First-principles data

PBEsol gives TiCrSe2 (space group P-31m) (remark: doubtful) a formation energy of -0.68 eV per atom.
HISS gives Ag3Pt (space group Pm-3m) (uniaxial ε_[001] = +2%, ε⊥ = 0) a calculated band gap of 0.00 eV.